DFT results

Ga3AsS3 [P63mc] | r2SCAN+rVV10 | G: 33 GPa | elastic modulus (E): 82 GPa